TASK predicts that LaFCl2 [P63/mmc] has a calculated bandgap of 5.49 eV.
GW (G0W0@r2SCAN) predicts that InPS2Se2 [P1, #1] has a calculated bandgap of 3.09 eV.